Q: What does HSE06 hybrid DFT give for the hexagonal As1 Sb1 Y2(11-20) surface (No. 194) (6.2 Å film)?
A: The calculated bandgap energy is 0.51 eV.